DFT results

- tantalum vanadium molybdenum carbide (Ta₂V₃MoC₆) (#156): PET-OMAD-S (machine-learned potential) (remark: without LO-TO splitting) top optical phonon 708 cm-1
- GaAl₂P₂Sb (#44): DFT (PBEsol) volume 23.0 Å³/atom